KBaF3 (space group Pm-3m) was studied in GW (G0W0@PBE), where its calculated direct gap Eg,dir equals 7.557 eV. Na2TaNbO6 (space group P4/m) ((001) plane strained biaxially by +1%) was studied in HSE06@PBE, where its calculated direct gap Eg,dir equals 4.007 eV. Within GGA-PBE, 21R-SiC (space group R3m) is found to have a calculated direct gap Eg,dir of 2.948 eV. Measurements on SiC (cubic, F-43m) find a smallest direct gap of 6.0 eV (300 K). Within HSE, a sheet of HfZrSe4 (-3% uniaxial strain along a shortest lattice vector) is found to have a calculated direct gap Eg,dir of 0.762 eV. Within HSE, Ge5Si7 (space group P3m1) (-1% uniaxial strain along [1-100]) is found to have a calculated direct gap Eg,dir of 1.095 eV. CdZn6O7 (space group Imm2) (+2.4% biaxial strain parallel to (010), zero out-of-plane strain) was studied in LDA, where its calculated direct gap Eg,dir equals 0.242 eV. Ga5Al3N8 (space group Cm) was studied in HSE06@PBE, where its calculated direct gap Eg,dir equals 3.824 eV. Cu4Cl3Br (space group P3m1) was studied in GGA-PBEsol, where its calculated direct gap Eg,dir equals 0.522 eV. Within LDA, AgSbO2 (space group Pmc21) is found to have a calculated direct gap Eg,dir of 1.143 eV. Within revPBE+D3, SnSiO4 (space group P21/c) ((001) plane strained biaxially by -1.2%) is found to have a calculated direct gap Eg,dir of 2.175 eV. In5P4As (space group I-4) was studied in r²SCAN, where its calculated direct gap Eg,dir equals 0.835 eV. LiLaV2O7 (space group I-4m2) (ε = +3% along [110], all other strain components zero) was studied in LDA, where its calculated direct gap Eg,dir equals 0.385 eV.